Simulation summary

monoclinic gallia, sulfur-for-oxygen substitution complexed with a vacant gallium site, Ga site with 4 O neighbours at a mean 1.84 Å and O site with 3 Ga neighbours at a mean 1.91 Å, magnetic moment 0 μ_B at q = -1 and 1 μ_B at q = -2, metastable configuration at q = -1 by DFT (r2SCAN) (remark: the same atoms are lower as another defect; a lower electronic state was found; one charge is never the lowest (negative U); the host also self-traps holes; such energies were too low in their lab check) -> vertical emission energy for radiative capture of a hole by the defect in charge state -2 0.18 eV
the second transition state in the aqueous cleavage of the Mo-N bond of MoO2(OH)-NHMoO2OH (a cluster model of the oxidised surface of a nitride of Mo) by HO2⁻ (keeping its O-O bond), 3 further explicit waters, etchant at 1 mol/L, a path on which the metal first binds the new group; at this point: H transfer by ωB97M-V/SMD//B3LYP-D4 -> Mo-N Wiberg bond order (bond to the leaving group) 0.46, intrinsic atomic orbital (IAO) charge on the Mo center 1.81 e, leaving N atom charge (IAO) -0.94 e